With Boltzmann equation in PET-MAD, on a structure that the potential relaxed and DFT didn't, we obtain for HfCa3Si2O9 (#14) (temperature: 300) a wave-like tunneling fraction of κ_L at 300 K from the Boltzmann transport equation with a machine learning potential of 34.50 %, a four-phonon scattering rate normalized to the total rate for heat-carrying phonons at 300 K (BTE with MLP force constants) of 9.1 %, a Λ at κ_cum/κ_L = 0.5 (MLP-based phonon BTE, 300 K) of 15.8 nm, a κ_ph(300 K) along a from Boltzmann transport with a machine-learned force field of 2.41 W/(m·K), a lattice contribution to the thermal conductivity along b at 300 K (Boltzmann transport, ML interatomic potential) of 1.61 W/(m·K) and a κ_ph ∥ c (300 K, BTE, ML potential) of 1.87 W/(m·K).